Calculations on C10H14Cl2CoN2O2 (space group P-1, no. 2) with r²SCAN+rVV10 yield an elastic constant C11 of 42.6 GPa, an elastic constant C12 of 14.8 GPa, an elastic constant C13 of 7.9 GPa, an elastic constant C22 of 39.4 GPa, an elastic constant C23 of 8.2 GPa and an elastic constant C33 of 42.8 GPa.
Calculations on Sr2MgIr4Sn3 (space group P-4m2, no. 115) with r²SCAN yield a bare intraband plasma frequency ħω_p of 3.47 eV, a lowest unscreened intraband plasma energy over electric-field directions of 3.28 eV, an energy of the lowest-lying plasmon of 13.68 eV, a plasmonic figure of merit −ε′/ε″ at 633 nm of 0.10, a solar absorptance α_s (opaque) of 43 % and a daylight transmittance of a 10 nm film of 27 %.
With r²SCAN+rVV10, we obtain for Ta2CSeS (space group P3m1, no. 156) (remark: metallic, and in good metals electrons carry most of the heat) a B/G of 1.52, a speed of sound (longitudinal) of 3.83 km/s, a speed of sound (transverse waves) of 2.27 km/s, a Debye-averaged speed of sound of 2.51 km/s, a Θ_D of 293 K and a minimum lattice thermal conductivity κ_min of 0.72 W/(m·K).
Calculations on Sc2WRh5B2 (space group P4/mbm, no. 127) with r²SCAN yield a resistivity–mean free path product along the worst axis of 33.0 ×10⁻¹⁶ Ω m².